Calculated properties

DFT (r2SCAN) predicts that Ta2WOs (Fm-3m, no. 225) has a heat of formation of -0.35 eV per atom.

DFT (r2SCAN) gives ordered Cs0.2K0.8F (I4/mmm, no. 139) a heat of formation of -2.88 eV per atom.

r2SCAN+U predicts that spinel CdCr2O4 (Fd-3m, no. 227) has a heat of formation of -2.12 eV per atom.

r2SCAN+D4 predicts that HfGeTe4 (Cmc2_1, no. 36) has a heat of formation of -0.53 eV per atom.

hybrid DFT (HSE06) predicts that RbAu2Sb (P6222) has a heat of formation of -0.37 eV per atom.

DFT (r2SCAN) gives YGe2 (Cmcm, no. 63) a heat of formation of -0.66 eV per atom.

DFT (r2SCAN) predicts that GdCo2Be2 (I4/mmm, no. 139) has a heat of formation of -0.03 eV per atom.

DFT (r2SCAN) gives Cs2GeI2Br4 (I4/mmm, no. 139) a heat of formation of -1.17 eV per atom.

r2SCAN+D4 predicts that PCl6 (I4/m) has a heat of formation of -0.60 eV per atom.

DFT (r2SCAN) predicts that Pt3B2 (R32, no. 155) has a heat of formation of -0.15 eV per atom.

r2SCAN+rVV10 predicts that AlHSe (Pnma) has a heat of formation of -0.55 eV per atom.

r2SCANh predicts that Ca3Bi2 (P-3m1, no. 164) has a heat of formation of -1.07 eV per atom. Experiment gives it a formation enthalpy of -448 kJ/mol (La2O3 type (D5_2), 298 K).